## ScAg$_{2}$In [Fm$\bar{3}$m]
r²SCAN results
relative increase in electrical resistivity with temperature at 300 K: 0.35 % per K
electrical resistivity at 77 K: 4.1 μΩ-cm
electrical resistivity ρ at 300 K of a 8 nm wire oriented along the most favourable of the three axes: 34 μΩ-cm
300 K current-weighted mean free path of conduction electrons: 8.2 nm
Drude scattering time τ at 300 K: 11 fs
electronic contribution to the thermal conductivity at 300 K (Wiedemann–Franz law): 36 W m-1 K-1

## K2ZnF4 [I4/mmm], electrons
r²SCAN + SOC results
Seebeck coefficient at 600 K and a carrier concentration of 1e+18 cm⁻³: -501 μV K⁻¹
Seebeck coefficient at 600 K and a carrier concentration of 1e+19 cm⁻³: -305 μV K⁻¹
Seebeck coefficient at 600 K and a carrier concentration of 1e+20 cm⁻³: -129 μV K⁻¹

## AgSnSeF [P4/nmm]
HSE06 + SOC results
intrinsic a-axis conductivity normalised by the relaxation time τ at 900 K: 0.0026 ×10¹⁸ per Ω m s
undoped conductivity σ along lattice vector c divided by scattering time τ at 900 K: 0.00073 ×10¹⁸ per Ω m s

## strontium metavanadate [C222], holes
HSE06 + SOC results
remark: The holes are so heavy that they may hop rather than move in bands, which the calculation assumes
Seebeck coefficient at 900 K and a carrier concentration of 1e+18 cm⁻³: 824 μV K⁻¹
Seebeck coefficient at 900 K and a carrier concentration of 1e+19 cm⁻³: 626 μV K⁻¹
Seebeck coefficient at 900 K and a carrier concentration of 1e+20 cm⁻³: 428 μV K⁻¹
Seebeck coefficient at 900 K and a carrier concentration of 1e+21 cm⁻³: 232 μV K⁻¹

## LiB$_{2}$N$_{2}$H$_{11}$ [P2$_{1}$/c], holes
HSE06 + SOC results
Seebeck coefficient at 600 K and a carrier concentration of 1e+18 cm⁻³: 806 μV K⁻¹
Seebeck coefficient at 600 K and a carrier concentration of 1e+19 cm⁻³: 608 μV K⁻¹
Seebeck coefficient at 600 K and a carrier concentration of 1e+20 cm⁻³: 409 μV K⁻¹
Seebeck coefficient at 600 K and a carrier concentration of 1e+21 cm⁻³: 212 μV K⁻¹

## Cu$_{4}$SnP$_{10}$ [R3m], conduction electrons
HSE06 + SOC results
Seebeck coefficient at 300 K and a carrier concentration of 1e+18 cm⁻³: -317 μV K⁻¹
Seebeck coefficient at 300 K and a carrier concentration of 1e+19 cm⁻³: -163 μV K⁻¹
Seebeck coefficient at 300 K and a carrier concentration of 1e+20 cm⁻³: -84 μV K⁻¹
Seebeck coefficient at 300 K and a carrier concentration of 1e+21 cm⁻³: -35 μV K⁻¹

## Al$_{2}$Ge$_{2}$O$_{7}$ [P2$_{1}$/c]
r²SCAN results
vibrational frequency with the highest IR intensity: 545 1/cm
I$_{IR}$ of the strongest band: 1482 km/mol
total IR intensity: 7695 km/mol
maximum polar-mode LO frequency ω$_{LO}$: 1105 1/cm

## YAsSe [Pnma]
r²SCAN + SOC results
remark: The undoped crystal's own electrons and holes change the coefficient by 10 μV/K or more up to 10¹⁹ per cm³ at 300 K, up to 10²⁰ at 600 K and up to 10²⁰ at 900 K, and the second set's often at heavier doping and lower temperature too. Those values, of which some even have their sign reversed, hang on the gap, and on giving electrons and holes the same relaxation time. r2SCAN usually makes a gap too narrow. HSE06 gives these bands a gap of 0.10 eV
Seebeck coefficient along c at zero doping and T = 300 K: 114 μV K⁻¹
Seebeck coefficient along c at zero doping and T = 600 K: 28 μV K⁻¹
Seebeck coefficient along c at zero doping and T = 900 K: -42 μV K⁻¹

## PrBi$_{2}$O$_{4}$Br [P4/mmm], conduction electrons
HSE06 results
Seebeck coefficient at 600 K and a carrier concentration of 1e+18 cm⁻³: -428 μV K⁻¹
Seebeck coefficient at 600 K and a carrier concentration of 1e+19 cm⁻³: -236 μV K⁻¹
Seebeck coefficient at 600 K and a carrier concentration of 1e+20 cm⁻³: -85 μV K⁻¹

## ordered SnSe$_{0.75}$S$_{0.25}$ [Pm]
r²SCAN and r²SCAN+rVV10 results
remark: signs depend on the cell's orientation
lattice-mediated part of the Pockels coefficient r$_{33}$: 3.78 pm/V
lattice-mediated part of the Pockels coefficient r$_{11}$: -1.35 pm/V
lattice-mediated part of the Pockels coefficient r$_{62}$: -1.11 pm/V
lattice-mediated part of the Pockels coefficient r$_{13}$: 0.83 pm/V
lattice-mediated part of the Pockels coefficient r$_{21}$: -0.97 pm/V
lattice-mediated part of the Pockels coefficient r$_{31}$: 0.60 pm/V

## ScZn$_{3}$P$_{3}$ [P6$_{3}$/mmc]
r²SCAN + SOC results
remark: The undoped crystal's own electrons and holes change the coefficient by 10 μV/K or more up to 10¹⁹ per cm³ at 600 K and up to 10²⁰ at 900 K, and the second set's often at heavier doping and lower temperature too. Those values hang on the gap, and on giving electrons and holes the same relaxation time. r2SCAN usually makes a gap too narrow. HSE06 gives these bands a gap of 0.74 eV
intrinsic a-axis conductivity normalised by the relaxation time τ at 300 K: 0.014 ×10¹⁸ per Ω m s
intrinsic a-axis conductivity normalised by the relaxation time τ at 600 K: 0.76 ×10¹⁸ per Ω m s
intrinsic a-axis conductivity normalised by the relaxation time τ at 900 K: 3.4 ×10¹⁸ per Ω m s

## orthorhombic cesium sulfate
r²SCAN results
one-dimensional rms displacement of Cs atoms at 298 K: 0.144 Å
one-dimensional rms displacement of S atoms at 298 K: 0.120 Å
one-dimensional rms displacement of O atoms at 298 K: 0.159 Å

## NaNbN$_{2}$ [R$\bar{3}$m]
HSE06 + SOC results
900 K thermoelectric power (TEP) without doping: 228 μV K⁻¹

## NiGeS$_{3}$ [C2/m]
r²SCAN + SOC results
remark: The undoped crystal's own electrons and holes change the coefficient by 10 μV/K or more up to 10¹⁹ per cm³ at 900 K, and the second set's often at heavier doping and lower temperature too. Those values, of which some even have their sign reversed, hang on the gap, and on giving electrons and holes the same relaxation time. r2SCAN usually makes a gap too narrow
600 K thermoelectric power (TEP) without doping: -580 μV K⁻¹
900 K thermoelectric power (TEP) without doping: -432 μV K⁻¹

## MgZnS$_{2}$ [Cm]
r²SCAN results
clamped-ion dielectric permittivity ε(∞): 4.52
phonon contribution to the static permittivity: 2.86
n: 2.13
birefringence Δn: 0.027
reflectivity below the band gap: 0.130
α$_{el}$: 10.9 Å³ per formula unit

## ScRhSi$_{2}$ [Pnma]
r²SCAN results
vibrational Helmholtz energy A$_{vib}$ at 50 K: 46 meV/atom
vibrational Helmholtz energy A$_{vib}$ at 100 K: 45 meV/atom
vibrational Helmholtz energy A$_{vib}$ at 200 K: 34 meV/atom
vibrational Helmholtz energy A$_{vib}$ at 298 K: 14 meV/atom
vibrational Helmholtz energy A$_{vib}$ at 600 K: -89 meV/atom
vibrational Helmholtz energy A$_{vib}$ at 1000 K: -283 meV/atom